## C10H5ClF2P2OS in P-1, #2
rVV10 results
density: 1.755 g/cm³
mean distance to the nearest neighbour: 1.326 Å
lattice constant a: 7.225 Å
lattice constant b: 8.191 Å
lattice constant c: 11.05 Å